{"compound": "IGZO", "space_group": "P2/m, No. 10", "system": "Ga interstitial, Ga and Zn ordered in rows, charge +2, spin 1/2, about Cs symmetry, nucleus: Zn with 5 O at 1.93 to 2.14 Å, 4.81 Å from the atom with the most spin, mean of 2 alike", "method": "r2SCAN on HSE06 geometries", "remark": "this charge is never the stable one; the isotropic part lacks core polarization", "isotropic ⁶⁷Zn hyperfine coupling a [MHz]": 10.0, "axial ⁶⁷Zn hyperfine coupling b (A∥ = a + 2b) [MHz]": 0.28}
{"compound": "4H-silicon carbide", "system": "defect pair of N incorporated on the C sublattice and a missing Si atom, 4H polytype, charge -1, spin 1, on the hexagonal site of C and the quasi-cubic site of Si, about Cs symmetry, nucleus: Si with 4 C at 1.82 to 1.92 Å, 3.67 Å from the atom with the most spin", "method": "DD-PBE0 on HSE06 geometries", "remark": "the isotropic part lacks core polarization", "isotropic ²⁹Si hyperfine coupling a [MHz]": 10.5, "axial ²⁹Si hyperfine coupling b (A∥ = a + 2b) [MHz]": 0.09}
{"compound": "gaseous TiMeF3⁺", "system": "doublet, cation of: trifluoro(methyl)titanium", "method": "ωB97X-D3(BJ)", "Ti-C distance [Å]": 2.357, "Ti-F distance (center to ligand) [Å]": 1.707, "smallest C-Ti-F angle [degrees]": 103, "largest C-Ti-F angle [degrees]": 104, "F-Ti-F angle [degrees]": 115}
{"compound": "amorphous mixed oxide of indium, gallium and zinc in the atomic proportions 1:1:4", "system": "Zn atom (bonded to 4 O; 3.29 Å from the defect) at an O vacancy holding one H (charge -1; as H on metal; the missing O was bonded to 1 In, 1 Ga and 2 Zn; nearest metals Zn at 1.6 Å, In at 1.6 Å, Zn at 2.1 Å, Zn at 2.4 Å and Ga at 2.9 Å)", "method": "DFT (r2SCAN)", "remark": "such values missed their lab check; a learned potential made the glass; it may ionize in a larger cell; metals trap two of the electrons, and in HSE06 such forms are almost never as stable as charge +1", "quadrupole coupling C_Q of ⁶⁷Zn [MHz]": 13.2, "field-gradient asymmetry η": 0.43}
{"compound": "aqueous cleavage of the Si-Si bond of SiH2-SiH2 in the ring SiH2(SiH2)3 (a cluster model of amorphous silicon) by F⁻", "system": "3 further explicit waters, etchant at 1 mol/L, an alternative to the lowest path found, associative path", "method": "ωB97M-V/SMD//B3LYP-D4", "remark": "this method missed its lab check", "Gibbs energy barrier at 25 °C (largest rise from the reactants or any minimum reached first) [kJ/mol]": 55.3}
{"compound": "(110) facet of MgF2", "system": "reaction Mg* + TMEDA(g) → Mg(TMEDA)* (TMEDA = tetramethylethylenediamine) at a top Mg atom (originally bonded to 5 F), 1.58 nm² cell", "method": "r2SCAN+rVV10", "remark": "not checked against measurements", "reaction energy of the ligand's uptake [eV]": -2.24}
{"compound": "CCHCHCCHCHCHCO(a) → CHCHCHCCHCHC(a) + CO(a) on the rhodium (211) surface", "method": "r2SCAN+rVV10//rev-vdW-DF2", "remark": "not checked against measurements; the slab's lower magnetic state isn't used", "reaction energy (each species adsorbed separately) [eV]": -1.18}
{"compound": "hydroxylated α-Al2O3(0001) surface with 15.3 bridging OH groups per nm²", "system": "loss peak (mostly the bend of OH bonded to two Al and Hf) in the infrared difference spectrum (after less before, reacting groups only, field normal to the surface, 20 cm-1 line width) of the step O-HfCl3* + H2O → O-HfCl2(OH)* + HCl (earlier: HfCl4 binds at O-H and loses Cl as HCl), 1.4 nm² cell", "method": "r2SCAN+rVV10", "remark": "such values missed their lab check in r2SCAN+rVV10; the product may have lower forms", "harmonic wavenumber [cm-1]": 1104}
{"compound": "the gas-phase dissociative ionization e⁻ + BaO → Ba + O⁺ + 2 e⁻", "method": "B2GP-PLYP-D3(BJ)//ωB97X-D3(BJ)", "remark": "not checked against measurements", "thermochemical threshold energy at 0 K [eV]": 19.20}
{"compound": "aqueous C2H2O4", "system": "singlet, protonated at carboxyl O ×2; ligand, in any protonation state: oxalate", "method": "ωB97M-V/SMD//B3LYP-D4 with no outer waters", "HOMO energy [eV]": -10.830, "LUMO energy (may be a diffuse state) [eV]": 0.260, "continuum solvation energy [kJ/mol]": -45.9, "dipole moment [D]": 4.28}
{"compound": "surface dissociation step NHNH(ad) → 2 NH(ad) on TiN(100), N/Ti termination", "method": "rev-vdW-DF2", "N-N distance in the transition state (breaking bond) [Å]": 2.02, "magnitude of the transition state's imaginary frequency (rigid slab) [cm-1]": 618, "net Bader charge on the adsorbate in the transition state [e]": -1.21, "zero-point correction to the forward barrier [eV]": -0.14}
{"compound": "silicon-I", "system": "defect pair of substitutional Au and the F interstitial, charge 0, spin 1, about Cs symmetry, nucleus: Au with 5 Si at 2.41 to 2.96 Å and 1 F at 2.50 Å, part of the defect, 2.41 Å from the atom with the most spin", "method": "PBEsol on HSE06 geometries", "remark": "the ground state is unsure", "net spin on the atom (in its Voronoi cell) [electrons]": 0.217}
{"compound": "amorphous In-Ga-Zn oxide (In:Ga:Zn = 3:1:1)", "system": "In atom (bonded to 5 O; 3.46 Å from the defect) at an O vacancy (charge +2; the missing O was bonded to 2 In and 1 Zn; nearest metals In at 2.6 Å, In at 2.6 Å, Zn at 2.9 Å, Ga at 3.1 Å and In at 3.5 Å)", "method": "HSE06 on r2SCAN geometries", "remark": "such values missed their lab check, which had only other elements; a learned potential made the glass; includes a lasting rearrangement of the glass", "quadrupole coupling C_Q of ¹¹⁵In [MHz]": 224}
{"compound": "ZnEt2 adsorbed on diamond(100)-(2×1), with one H on each dimer atom", "system": "coverage 0.99 per nm², intact", "method": "r2SCAN+rVV10", "net Bader charge on the adsorbate [e]": -0.01, "vacuum level shift on adsorption [eV]": 0.01}
{"compound": "InGaZnO4 (R3m) with Ge on 6.25% of the In sites (7.7×10²⁰ cm⁻³)", "system": "crystal with Ga and Zn in separate layers, periodic array of neutral dopants, at the undoped r2SCAN lattice, no spin-orbit coupling", "method": "DFT (r2SCAN)", "remark": "the same calculation in HSE06 missed its lab check", "calculated change in the band gap on doping (between the host-like band edges) [eV]": -0.105}
{"compound": "CHC* → CH* + C* on Si-terminated CoSi2(111)", "method": "r2SCAN+rVV10//rev-vdW-DF2", "remark": "the same calculation in rev-vdW-DF2 missed its lab check", "activation barrier from the adsorbed reactant [eV]": 1.98}
{"compound": "surface reaction CH3CH2C(O)CHCHCHCH* + O* ⟶ CH3CH2C(O)CCHCHCH* + OH* on the Co(0001) slab", "method": "RPBE//rev-vdW-DF2", "activation barrier from the separately adsorbed reactants [eV]": 1.30}
{"compound": "CH3O adsorbed on Ru(0001)", "method": "optB88-vdW//rev-vdW-DF2", "remark": "the same calculation in rev-vdW-DF2 missed its lab check", "formation energy (against CH4(g), H2O(g) and H2(g)) [eV]": 0.28}
{"compound": "wurtzite Al0.67Sc0.33N alloyed with B at 8.33% of the cation sites", "system": "(0001) film at +3% biaxial strain, one quasi-random Al28Sc16B4N48 cell, single domain", "method": "DFT (PBEsol)", "remark": "the same calculation in r2SCAN+rVV10 missed its lab check; functionals disagree widely", "piezoelectric constant d33,f of a clamped film (along its normal) [pm/V]": 34.22}
{"compound": "an isolated pair of neutral Cr and Lu atoms", "system": "lowest electronic state found, spin-unrestricted", "method": "scalar-relativistic r2SCAN", "expectation value of S² (0.3 Å apart)": 0.76, "expectation value of S² (0.35 Å apart)": 0.76, "expectation value of S² (0.4 Å apart)": 0.77, "expectation value of S² (0.45 Å apart)": 0.78, "expectation value of S² (0.5 Å apart)": 0.77, "expectation value of S² (0.6 Å apart)": 0.76}
{"compound": "Hhfac adsorbed on Ir(111)", "system": "Hhfac: hexafluoroacetylacetone (enol)", "method": "RPBE//rev-vdW-DF2", "remark": "the same calculation in rev-vdW-DF2 missed its lab check", "adsorption energy (negative if bound) [eV]": 0.38, "formation energy (against H2O(g), CH4(g), HF(g) and H2(g)) [eV]": 11.71}
{"compound": "amorphous HfO2 sandwiched between two W(110) electrodes", "system": "O atom (bonded to 2 Hf at 1.88 to 2.03 Å with an angle of 114°; 3.6 Å into the amorphous HfO2 from the electrode's outer plane) in a stack", "method": "DFT (r2SCAN)", "remark": "one small model of the interface; the stack has a lower, rebuilt form", "Bader charge of O (ground state) [e]": -1.24, "gain of electrons on the atom with a core hole (in the bands within about 1 eV of the Fermi level)": 0.00}
{"compound": "Ti-doped tetragonal ZrO2 (P42/nmc) with 6.25% of the cation sites substituted", "system": "clamped to the polar phase's (001) plane at -3% biaxial strain, in its own lowest orientation, one quasi-random Zr30Ti2O64 cell", "method": "r2SCAN+rVV10", "remark": "not checked against measurements", "calculated band gap (counting any defect levels) [eV]": 3.87}
{"compound": "wurtzite AlN with Ca on 6.25% of the cation sites and compensating vacancies on 2.08% of the N sites", "system": "stress-free, one quasi-random Al45Ca3N47 cell", "method": "hybrid DFT (HSE06)", "longitudinal sound speed along c at open circuit [km/s]": 10.22}